Formula, Symmetry, Case, Functional, Remark, Result
amorphous SiO2 with 4.1 OH per nm², -, "reaction O-H* + O-SiMe2Cl* → (O)2SiMe2* + HCl (later ligand exchange; following O-H* + SiMe2Cl2 → O-SiMe2Cl* + HCl; the grafted Si is bonded to one O of the surface), 1.45 nm² cell", transition-state theory on RPBE//r2SCAN+rVV10, r2SCAN+rVV10 missed its lab check on barriers; one patch of a glass that a learned potential made, lg(k/s⁻¹) at 100 °C -6.4; lg(k/s⁻¹) at 200 °C -2.6; lg(k/s⁻¹) at 300 °C -0.1; lg(k/s⁻¹) at 400 °C 1.6
single Pb adatom supported on a MoSe2 monolayer sheet, -, -, PBEsol, the same calculation in r2SCAN+rVV10 missed its lab check on barriers, hopping barrier along the easiest diffusion direction 0.099 eV
non-defective Ga-O bond near the SiO2-on-GaN interface (polar faces), -, "0.0 Å into the GaN from interface 1, the Ga face, (0001), of GaN against SiO2, total charge 0, reaction: Ga-O + H2O → Ga-OH + H-O", r²SCAN, "one path at one site in one model; the end is hardly a minimum; only H's modes are counted, with one too many at the saddle; not checked against measurements", "ZPE correction to Ea,fwd with ordinary hydrogen (protium) -0.094 eV; ZPE(TS) − ZPE(initial state), D isotope -0.067 eV; ZPVE correction to the reverse reaction barrier with H -0.043 eV; ZPVE correction to the reverse reaction barrier with D -0.030 eV; reaction ZPE change, products minus reactants, with ¹H -0.051 eV; reaction-energy shift from zero-point motion for ²H -0.036 eV"
an O vacancy with added 2 H near the interface of amorphous SiO2 on amorphous InGaZnO4, -, 5.6 Å into the amorphous SiO2 from interface 1, HSE06, one site in one model; includes a wider rearrangement of the stack; an unsure charge correction; the passivant doesn't stay bonded at the defect; not checked against measurements, "binding energy of 2 H relative to free atoms (positive = bound), with the Fermi level at the valence band maximum of amorphous InGaZnO4 9.44 eV; binding energy of 2 H relative to free atoms (positive = bound), with the Fermi level at midgap of amorphous InGaZnO4 6.82 eV; total binding energy with respect to 2 isolated H atoms (positive = stable), Fermi level at the a-InGaZnO4 conduction band edge 4.20 eV"
Li at the Σ9 (114)[1-10] symmetric tilt grain boundary in bcc Mo, -, "substituting for Mo 3.4 Å from the boundary plane, one solute atom per 0.84 nm²", r²SCAN, this method missed its lab check, "dopant or impurity segregation energy, bulk Mo substitutional site as zero (negative if trapped) 0.24 eV"
amorphous In-Zn mixed oxide with a molar In-to-Zn ratio of 1:2, -, "Zn atom (bonded to 4 O; 2.42 Å from the defect) at interstitial H (charge -1; as H on metal; nearest metals Zn at 1.6 Å, In at 2.2 Å, Zn at 2.4 Å, In at 3.1 Å and Zn at 3.1 Å)", HSE06 on r2SCAN geometries, such values missed their lab check; a learned potential made the glass; usually not the lowest form at this charge, ⁶⁷Zn NMR quadrupolar coupling parameter C_Q -18.4 MHz
amorphous In-Ga oxide (In:Ga = 2:1), -, "Ga atom (bonded to 4 O; 3.12 Å from the defect) at an O vacancy holding one H (charge -1; as H on metal; the missing O was bonded to 2 In and 1 Ga; nearest metals Ga at 1.6 Å, In at 1.9 Å, In at 2.4 Å, In at 3.1 Å and Ga at 3.1 Å)", r²SCAN, "such values missed their lab check; a learned potential made the glass; metals trap two of the electrons, and in HSE06 such forms are almost never as stable as charge +1", ⁷¹Ga QCC (C_Q) -16.7 MHz; η (EFG) 0.67
aluminum nitride (AlN), -, "Ag_Al, N↑ − N↓ equivalent to 1 μB at q = -1 and 0 μB at q = -2", HISS, such values missed their lab check, emission linewidth at 0 K for electron capture by the -1 charge state 0.49 eV; full width at half maximum of the emission band at 0 K for hole capture at charge -2 0.49 eV
monoclinic HfO2, P21/c, "Ba on Hf's site next to Ba on Hf's site, charge -1, spin 1/2, about C1 symmetry, nucleus: Hf with 7 O at 2.03 to 2.23 Å, 6.57 Å from the atom with the most spin", HSE06, this charge is never the stable one; the isotropic part lacks core polarization, Hf-177 isotropic HFCC 2.91 MHz; ¹⁷⁷Hf anisotropic hyperfine parameter b (A∥ = a + 2b) 0.22 MHz
wurtzite AlN with Sb on 4.17% of the cation sites, -, "stress-free, one quasi-random Al46Sb2N48 cell, uniform polarization reversal through the layered hexagonal structure", r²SCAN, not checked against measurements, "reaction energy of polarization switching, E_final − E_initial, without dopant rearrangement 0.0 meV per formula unit"
reaction Al(CH2CHCH2)(N(CH3)2)2* → Al(CH2CHCH2)(N(CH3)2)* + N(CH3)2* on Al-terminated Ni2Al3(10-11), -, -, rev-vdW-DF2, -, "dTS(Al-N), breaking bond 2.97 Å; transition-state imaginary-mode wavenumber with immobile slab atoms, sign dropped 164 cm-1; net charge on the adsorbate at the saddle point (Bader partitioning) -2.48 e; zero-point energy correction to the forward activation energy -0.05 eV"
"cubic (zinc-blende) ZnS(110) with H2S adsorbed two-thirds molecularly and one-third dissociatively as SH and H, at one molecule per surface Zn site", -, "band of the free S-H stretch of hydrogen-bonded SH2 bonded to Zn (one mode per cell) at the reacting site before the step S-H* + HfCl4 → S-HfCl3* + HCl, cell covering 1.2 square nanometres", PBEsol, not checked against measurements, infrared intensity per cell for polarization perpendicular to the surface 0.0 km/mol
amorphous HfO2 on an amorphous SiO2 substrate, -, O atom (bonded to 3 Hf at 1.97 to 2.09 Å; 3.8 Å from the defect's centre; 3.2 Å into the amorphous HfO2 from the other interface) at an O vacancy (charge +1; spin moment 1 μB; 5.5 Å into the amorphous HfO2 from the interface) in a stack, PBEsol ΔSCF on HSE06 geometries, atoms' shifts narrowly missed their lab check; one small model of the interface; the mean of any spin-split line, O 1s CLS vs. mean BE inside defect-free a-HfO2 -0.04 eV
zinc selenide (ZnSe), -, "F_Se, charge state +1, off-center F, free-carrier scattering neglected, defect concentration 1×10²⁰ cm⁻³", PBEsol (partly with r2SCAN force constants) + T-matrix and Boltzmann transport, "the same calculation in r2SCAN missed its lab check on dopants that give free carriers; the defect's scattering is probably a little low; rough, as a distortion around the defect is nearly unstable", lattice thermal conductivity κL at 200 K 11.2 W/(m K); lattice thermal conductivity κL at 400 K 6.68 W/(m K); lattice thermal conductivity κL at 600 K 4.74 W/(m K)
intermediate 1 in the scission of the Si-O bond of SiO2 (cluster model Si(OH)2F-OSi(OH)3) by HF in an aqueous medium, -, "4 further explicit waters, etchant at 1 mol/L, associative path; at this point: adduct", B3LYP-D4/C-PCM, -, length of the Si–O bond to the leaving group 1.654 Å
(0001) surface of β-Si3N4 covered with NH2 (6.0 nm⁻²) and NH (6.0 nm⁻²), -, "reaction Al-N-H* + AlCl3 → Al-N-AlCl2* + HCl (next cycle's ligand exchange; following N-H* + AlMe3 → N-AlMe2* + CH4 and then N-AlMe2* + NH3 → N-AlMe(NH2)* + CH4 and then N-AlMe(NH2)* + NH3 → N-Al(NH2)2* + CH4; the grafted Al is bonded to one N and two NH2 of the surface), calculated in a cell of 1.50 square nanometers", HSE06-D3(BJ)//r2SCAN+rVV10, -, "theoretical thin-slab band gap with surface states for the starting surface 4.17 eV; highest occupied level of the slab relative to the vacuum level before the reaction -5.02 eV; lowest unoccupied orbital energy of the unreacted slab on the vacuum scale -0.85 eV; theoretical E_LUMO − E_HOMO of the thin slab after the step (surface states counted, any volatile product removed) 4.50 eV; post-reaction HOMO level of the slab relative to E_vac (any gaseous by-product removed) -6.20 eV; energy of the slab's lowest unoccupied state relative to the vacuum level after reaction and removal of any gas-phase product -1.70 eV"